DFT results

Within HSE, the O_N-Ti_Al complex in wurtzite AlN (charge -1, spin 3/2, about C1 symmetry, nucleus: Al with 4 N at 1.87 to 1.90 Å, 5.3 Å from the atom with the most spin) (remark: the isotropic part lacks core polarization) is found to have a ²⁷Al isotropic hyperfine coupling constant of 8.28 MHz and a ²⁷Al anisotropic hyperfine constant b (A∥ = a + 2b) of 0.51 MHz.
Ir on Al's site in alpha-Al2O3 (R-3c) (charge +2, spin 1, about C1 symmetry, nucleus: Al with 6 O at 1.79 to 2.12 Å, 2.89 Å from the atom with the most spin) was studied in HSE (remark: the isotropic part lacks core polarization), where its ²⁷Al isotropic hyperfine coupling constant equals 5.07 MHz and its ²⁷Al anisotropic hyperfine constant b (A∥ = a + 2b) equals 1.06 MHz.